| Crystal | System | Functional | Remark | ΔE_ads, reactive, from the gas phase (exothermic < 0) [eV] |
|---|---|---|---|---|
| Si(OEt)4 adsorbed on dried amorphous SiO2, with strained, exposed Si and 1.4 free OH per nm² | coverage 0.69 per nm², reacted: split into SiC6H15O3 (on O) and C2H5O (on Si), 1 Si-O bond opened | ωB97M-V//r2SCAN+rVV10 | the same calculation in r2SCAN+rVV10 missed its lab check; one small patch, and a learned potential made the glass; the surface is metastable, as it has a lower form; other products may be lower | -2.44 |
| Sn(NMe2)4 adsorbed on hydroxylated monoclinic HfO2(-111), with 2.3 terminal OH, 2.3 bridging OH and 2.3 H2O per nm² | coverage 0.76 per nm², reacted: SnC8H25N4 (with H from the surface, on Hf and O) | rev-vdW-DF2//r2SCAN+rVV10 | not checked against measurements; other products may be lower | -2.22 |